First-principles data

Pb6O10BN (Pmmn), (001)-oriented surface, terminated by 2 O over N, from the bulk band edges; r²SCAN+rVV10; ionization energy 5.81 eV
chalcopyrite AlGaP2, Si_Ga center, in the growth that favours it most; r²SCAN with HSE06 band edges; formation energy with Fermi level in mid gap 0.04 eV
Pt2CuS4 (P2/m), N_S center, site 4o at 0.28 0.27 0.23, in the growth that favours it most; r²SCAN with HSE06 band edges; formation energy with Fermi level at valence band top (charge 0) 4.19 eV; formation energy with Fermi level at valence band top (charge -1) 4.22 eV
BeCN2 (I-42d), Fe_Be center; r²SCAN with HSE06 band edges; emission width at 300 K (hole capture at charge -1) 0.80 eV